Simulation summary

DFT-HSE06 gives Mg_Ga–Cd_Ga in gallium nitride (lowest-energy configuration for each charge state) (remark: the pair may not be bound; not checked against measurements) a ΔE_form at ε_vol = -1.5% (hydrostatic), q = -2, EF at VBM of 229 meV, a ΔE_form at ε_vol = +1.5% (hydrostatic), q = -2, EF at VBM of -229 meV, a formation energy at -2% (001) biaxial strain relative to the unstrained crystal, charge state -2, Fermi level at the valence band maximum of 361 meV, a formation energy at +2% (001) biaxial strain relative to the unstrained crystal, charge state -2, Fermi level at the valence band maximum of -691 meV, a change in defect formation energy at -1% strain under uniaxial stress along [100] for charge state -2, most favorable orientation, Fermi level at the VBM of -15 meV and a change in defect formation energy at +1% strain under uniaxial stress along [100] for charge state -2, most favorable orientation, Fermi level at the VBM of -145 meV.
DFT-HSE06 predicts that C on N's site next to Mg on Al's site in wurtzite AlN (space group P63mc) (in its lowest form at each charge) (remark: not checked against measurements) has a ΔE_form at ε_vol = -1.5% (hydrostatic), q = -1, EF at VBM of 172 meV, a ΔE_form at ε_vol = +1.5% (hydrostatic), q = -1, EF at VBM of -173 meV, a formation energy at -2% (001) biaxial strain relative to the unstrained crystal, charge state -1, Fermi level at the valence band maximum of 690 meV, a formation energy at +2% (001) biaxial strain relative to the unstrained crystal, charge state -1, Fermi level at the valence band maximum of -698 meV, a change in defect formation energy at -1% strain under uniaxial stress along [100] for charge state -1, most favorable orientation, Fermi level at the VBM of 126 meV and a change in defect formation energy at +1% strain under uniaxial stress along [100] for charge state -1, most favorable orientation, Fermi level at the VBM of -128 meV.